First-principles data

Q: What does PET-OMat-S (machine-learned potential) give for Bi<sub>2</sub>ZnBa<sub>2</sub> in Ibam?
A: The energy of formation is -0.7 eV per atom.

Task: estimate the HSE06+D3(BJ) result for a two-dimensional (2D) nanosheet of Bi<sub>5</sub>SbSe<sub>3</sub>Te<sub>6</sub> in Cm (thickness 1 layer) (remark: doubtful: it includes the strain energy of another functional's geometry).
Answer: energy of formation -0.2 eV per atom

Q: What does GGA-PBEsol give for Co2NiAl5 in I4mm?
A: The energy of formation is -0.4 eV per atom.

Task: estimate the GGA-PBEsol result for CrNa<sub>2</sub>O<sub>4</sub> in I-42m.
Answer: energy of formation -1.9 eV per atom
As measured, CrNa2O4 (orthorhombic, Cmcm) has a formation enthalpy of -1342 kJ/mol, or -1.987 eV/atom (298 K).

Task: estimate the r²SCAN result for InCo<sub>2</sub>Y<sub>2</sub> in C2/c.
Answer: energy of formation -0.3 eV per atom

Task: estimate the LDA result for NiRhYB<sub>2</sub>C in I-4m2 (remark: doubtful: it includes the strain energy of another functional's geometry).
Answer: energy of formation -0.6 eV per atom

Task: estimate the r2SCAN-L result for Ga<sub>4</sub>InAs<sub>3</sub>Sb<sub>2</sub> in R3m (remark: doubtful: it includes the strain energy of another functional's geometry).
Answer: energy of formation -0.3 eV per atom

Task: estimate the PET-OMat-S (machine-learned potential) result for Au2Ga2Sb in P63/mmc.
Answer: energy of formation -0.2 eV per atom